DFT results

At the PET-OMat-S (machine-learned potential) level, a neutral S vacancy (V_S) (next to 2 As) in a sheet of AsS2 (in the sulfur-rich limit, using a cell of 30 atoms) (remark: doubtful: it relaxed to a cell whose proportions differ from the given one's by over 8%) shows an E_f of 0.7 eV.
According to DFT-HSE06, a neutral Sb vacancy (V_Sb) in K2ScSbTe4 in P2/m (supercell size: 32 atoms, reference: pure elements) (remark: doubtful: it includes the strain energy of another functional's geometry) has an E_f of 3.1 eV.
At the DFT-HSE06 level, a neutral Ag vacancy (V_Ag) (site 1 of 7) in AuAg14Bi in Amm2 (supercell size: 32 atoms, reference: pure elements) (remark: doubtful: it includes the strain energy of another functional's geometry) shows an E_f of 0.9 eV.
At the SOGGA level, a neutral Se vacancy (V_Se) in Lu2O2Se in P6_3/mmc (supercell size: 30 atoms, reference: pure elements) (remark: doubtful: it includes the strain energy of another functional's geometry) shows an E_f of 4.3 eV.
At the DFT-HSE06 level, neutral interstitial He (He_i) in GaAsS3Se in P1 (supercell size: 36 atoms, reference: pure elements) (remark: doubtful: it includes the strain energy of another functional's geometry) shows an E_f of 0.6 eV.
At the DFT-PBEsol level, a neutral Nb-on-V antisite in Ta4Nb3V in P4/mmm (32-atom cell, from the pure elements) shows an E_f of 0.0 eV.
According to DFT (LDA), a neutral Ag vacancy in Ca2AgAl7 in P4mm (40-atom cell, from the pure elements) (remark: doubtful: it includes the strain energy of another functional's geometry) has an E_f of 1.6 eV.
According to DFT (LDA), a neutral Sc-on-Fe antisite in ScMnFe4 in F-43m (24-atom cell, from the pure elements) (remark: doubtful: it includes the strain energy of another functional's geometry) has an E_f of -0.3 eV.
According to PET-OMat-S (machine-learned potential), the neutral Se self-interstitial (Se_i) in Cd3Se2Te in I-4m2 (supercell size: 30 atoms, reference: pure elements) has an E_f of 1.1 eV.
According to r2SCAN+rVV10, a neutral Al vacancy (V_Al) (site 3 of 3) in InGa2Al3P6 in P3m1 (supercell size: 48 atoms, reference: pure elements) has an E_f of 5.1 eV.
According to r2SCAN+SOC, a neutral Hf vacancy (V_Hf) (next to 8 Cu, 4 Ga and 2 Hf) in Hf2Cu3Ga in Fmmm (supercell size: 36 atoms, reference: pure elements) (remark: doubtful: it includes the strain energy of another functional's geometry) has an E_f of 2.6 eV.
At the DFT (LDA) level, a neutral C vacancy (V_C) (site 2 of 3) in Ge7Si2C3 in Cm (supercell size: 36 atoms, reference: pure elements) (remark: doubtful: it includes the strain energy of another functional's geometry) shows an E_f of 0.6 eV.
At the MS2 level, a neutral Cu vacancy (V_Cu) in MgTiCu4 in F-43m (supercell size: 24 atoms, reference: pure elements) (remark: doubtful: it includes the strain energy of another functional's geometry) shows an E_f of 1.5 eV.
At the r2SCAN+D3(BJ)-ATM level, neutral interstitial O (O_i) in TaRuPtPd in Pmmm (supercell size: 32 atoms, reference: pure elements) shows an E_f of 0.2 eV.
According to revTPSS, neutral interstitial H (H_i) in Al7P3As4 in P1 (supercell size: 28 atoms, reference: pure elements) (remark: doubtful: it includes the strain energy of another functional's geometry) has an E_f of 1.7 eV.
At the MACE-MPA-0 (machine-learned potential) level, a neutral Pt vacancy (site 2 of 4) in Ca2ScPt7P3 in I-4m2 (26-atom cell, from the pure elements) shows an E_f of 1.6 eV.
At the DFT-PBEsol level, a neutral Pd vacancy (V_Pd) in Rh2Pd in P-3m1 (in the palladium-rich limit, using a cell of 27 atoms) shows an E_f of 1.5 eV.
According to DFT-PBEsol, a neutral Ti vacancy (V_Ti) (14-fold site) in Ti5Si3 in I4/mcm (in the silicon-rich limit, using a cell of 32 atoms) has an E_f of 1.9 eV.
According to r2SCAN+SOC, a neutral Ta vacancy (V_Ta) (site 4 of 5) in Hf2Ta5MoC6 in P1 (supercell size: 28 atoms, reference: pure elements) (remark: doubtful: it includes the strain energy of another functional's geometry) has an E_f of 5.1 eV.
According to PBEsol+D3(BJ), a neutral O vacancy (V_O) (site 2 of 4) in CSiO4 in P2_1 (supercell size: 24 atoms, reference: pure elements) (remark: doubtful: it includes the strain energy of another functional's geometry) has an E_f of 4.5 eV.
According to r2SCAN+D3(BJ), a neutral F vacancy (V_F) (site 2 of 3) in CsSc2F7 in Cmmm (supercell size: 30 atoms, reference: pure elements) (remark: doubtful: it includes the strain energy of another functional's geometry) has an E_f of 6.9 eV.
According to DFT-HSE06, a neutral Hf vacancy (V_Hf) in Hf2NbC3 in P-3m1 (supercell size: 24 atoms, reference: pure elements) (remark: doubtful: it includes the strain energy of another functional's geometry) has an E_f of 8.9 eV.
According to DFT-r2SCAN, a neutral F vacancy (V_F) in Na2RuF6 in P-31m (supercell size: 27 atoms, reference: pure elements) (remark: doubtful: the reference from which the result counts may be unsound) has an E_f of 3.7 eV.
At the DFT-PBEsol level, a neutral N vacancy (V_N) (next to 3 Ti and 3 Zr) in Zr2TiRuN4 in P2_1/m (supercell size: 32 atoms, reference: pure elements) shows an E_f of 3.4 eV.
According to r2SCAN+D3(BJ)+SOC, a neutral Se vacancy (V_Se) in AgBiOSe in P4/nmm (supercell size: 32 atoms, reference: pure elements) has an E_f of 2.0 eV.
According to MACE-MPA-0+D3(BJ) (machine-learned potential), a neutral In vacancy (V_In) in In2Se5 in I4/m (in the indium-rich limit, using a cell of 28 atoms) has an E_f of 2.3 eV.
According to DFT-HSE06, neutral antisite Pd on the Zr sublattice (Pd_Zr) in Zr6PtPd in Pm-3 (supercell size: 32 atoms, reference: pure elements) (remark: doubtful: it includes the strain energy of another functional's geometry) has an E_f of -1.1 eV.
At the DFT-r2SCAN level, a neutral Sb vacancy (V_Sb) in Zr5Sb3Se in P6_3/mcm (supercell size: 36 atoms, reference: pure elements) shows an E_f of 3.1 eV.
According to DFT-PBEsol, a neutral Ge interstitial in Sn4GeS4Se in Cm (30-atom cell, from the pure elements) has an E_f of 2.0 eV.
At the DFT-PBEsol level, a neutral Ba vacancy (V_Ba) in BaRh2Zn2 in I4/mmm (supercell size: 25 atoms, reference: pure elements) shows an E_f of 3.5 eV.
According to DFT-r2SCAN, a neutral Co vacancy (site 2 of 6) in TiTaW2Co12 in Amm2 (32-atom cell, from the pure elements) (remark: doubtful: the cells may be in different spin or electronic states, so their differences needn't come from the stated change) has an E_f of 1.9 eV.
According to DFT-HSE06, a neutral vanadium vacancy (Vac_V) in VPdS2 in P-6m2 (supercell size: 36 atoms, reference: pure elements) (remark: doubtful: it includes the strain energy of another functional's geometry) has an E_f of 5.0 eV.